GGA-PBEsol predicts that AlBN2 (R3m, no. 160) (at 6 GPa) (remark: doubtful) has a c-axis lattice thermal conductivity at room temperature of 54.24 W/(m·K).